Within LC-ωPBE, a near-interface Si dangling bond with three O back-bonds at SiO₂/Si(001) (3.1 Å into the amorphous SiO2 from interface 1, total charge 0, reaction: Si• + H2O → Si-OH + H) (remark: one path at one site in one model; the bonds that change differ from those named; the released atom ends up bonded, not free; not checked against measurements) is found to have a reverse barrier of 1.81 eV.
threefold-coordinated Ge atom bonded to two Ge and one O, close to the HfO₂/Ge(001) interface (0.4 Å into the Ge from interface 2, the lower (001) face of Ge against HfO2, total charge 0, reaction: Ge• + H2O → Ge-OH + H) was studied in DFT-HSE06 (remark: one path at one site in one model; the released atom ends up bonded, not free; may include a change elsewhere in the stack; the climb out of an intermediate well exceeds this barrier; more than one step, with one saddle converged; not checked against measurements), where its reverse barrier equals 0.32 eV.